First-principles data

1. Zr3NiAl2N [Fd-3m]: DFT-PBEsol bulk modulus B 164 GPa
2. WBa6O6F6 [R-3, #148]: DFT-r2SCAN bulk modulus B 74 GPa